[r²SCAN ΔSCF on r²SCAN+rVV10 geometries] SiO₂(101) (α-cristobalite, single SiOH: 4.9 nm⁻²), C atom (in C2H6ClSi; bonded to 3 H and Si; one of 2 alike) of the adsorbed product of the step O-H* + SiMe3Cl → O-SiMe2Cl* + CH4, adsorbate coverage of 0.61 per nm² (remark: its lab check passed, but had no case like this; the product may have lower forms): C 1s core ionization energy (relative to the vacuum level of the surface with no adsorbate, calibrated using one experimental peak) = 290.02 eV
[r²SCAN ΔSCF on r²SCAN+rVV10 geometries] OH-terminated m-HfO₂(1̄11) (terminal OH: 2.3 nm⁻², bridging OH: 2.3 nm⁻²), C atom (bonded to H and 2 C) of intact adsorbed acetylacetone (enol), adsorbate coverage of 0.76 per nm² (remark: its lab check passed, but had no case like this; at best metastable, as a reacted form is lower; a bond of the surface opens): C 1s core ionization energy (relative to the vacuum level of the surface with no adsorbate, calibrated using one experimental peak) = 288.81 eV